{"compound": "As1 K1 Sr1", "space_group": "P4/nmm", "system": "on the lattice of KSrSb", "method": "r2SCAN", "E_onset (α = 10 μm⁻¹) [eV]": 2.071, "reflectance at 589 nm [%]": 27.41, "refractive index at a wavelength of 589 nm": 3.102, "absorption index k at 589 nm": 0.517, "refractive index at a wavelength of 193 nm": 0.941, "absorption index k at 193 nm": 0.822}